According to PBEsol, a Vac_N^× center (site 6 of 6) in orthorhombic AlScN2 [Pmm2] (48 atoms/cell) has a calculated max. energy gap near E_F of 0.372 eV and a calculated HOMO-LUMO gap of 0.000 eV.
At the LDA level, the (100) surface of CdHg4SSe4 [I-4m2] (6.4 Å film) shows a CBM depth below vacuum of 4.71 eV.
At the PET-OMat-S (machine-learned potential) level, an In_Ge center in tetragonal Al4CoSc2Ge2 [I4/mmm] (1 in every 8 substituted) shows an energy of substitution of 1.00 eV.
At the HSE06 level, an Al_Ga center in monoclinic GaCd2AgS2Se2 [Pm] (1 in every 4 substituted) shows an energy of substitution of -0.85 eV.